Calculated properties

- 4H-SiC in P63mc, B on C's site next to Mg on Si's site, 4H polytype, charge 0, spin 1/2, on the hexagonal site of Si and the quasi-cubic site of C, about C1 symmetry, nucleus: Si with 4 C at 1.86 to 1.89 Å, 1.86 Å from the atom with the most spin, the lower in isotropic coupling's size of 2 such: hybrid DFT (HSE06) (remark: this charge is never the stable one) site spin magnetisation (Voronoi-cell integration) 0.001 electrons, Ns↑ − Ns↓ in the atom's PAW sphere -0.003 electrons, p contribution to the site's PAW-sphere spin magnetisation -0.007 electrons, integrated d spin density inside the atomic PAW sphere 0.009 electrons